Simulation summary

When MgIn2Ga (I-4m2) is calculated with SevenNet-l3i5 (machine-learned potential) (remark: without LO-TO splitting), the highest phonon wavenumber at q = 0 (without LO–TO splitting) is 151 1/cm.
When BaIr4Si4 (I4/m) is calculated with r²SCAN, the cell length a is 8.815 Å, the c-axis length is 4.081 Å, the ρ_calc is 10.67 g cm⁻³, the average nearest-neighbour interatomic distance is 2.465 Å and the shortest interatomic contact is 2.335 Å.
We ran HSE06 on Br_C in Nb2AlC MAX phase (P6_3/mmc) (1 in every 8 substituted) and found that its substitution energy is 6.01 eV.
We ran HSE12s on the (10-10) surface of NiRhF6 (R-3) (4.3 Å film) (remark: doubtful: this k-mesh is coarse for a metal) and found that its ionisation energy is 8.59 eV.
We ran r2SCAN+SOC on Cd substituting for Hg in CuHg2GaSe4 (I-42m) (1 in 8) (remark: doubtful: it includes the strain energy of another functional's geometry) and found that its substitution energy is -0.92 eV.
When Br_F (3-fold site) in KCd2F5 (Immm) (1 in every 20 substituted) is calculated with r2SCAN+D4 (remark: doubtful: it includes the strain energy of another functional's geometry), the substitution energy is 2.90 eV.
When the (11-20) facet of Sc4Pt2AgZn (R-3m) (film thickness 7.0 Å) is calculated with r²SCAN, the vacuum work function is 3.71 eV.
We ran HSE06 on TaNb4Ga3 (I4/mcm) and found that its density of states N(E) averaged over approximately EF ± 0.4 eV is 0.487 states/eV per atom.